{"formula": "Y2LaInO", "sg": "P4/mmm", "xc": "SevenNet-l3i5 (machine-learned potential)", "remark": "without LO-TO splitting", "highest phonon wavenumber at q = 0 (without LO–TO splitting) [cm^-1]": 319}
{"formula": "NbO", "sg": "Pm-3m", "xc": "HSEsol+SOC", "density of electronic states g(E) within roughly 0.2 eV on either side of the Fermi level [states/eV per atom]": 0.242}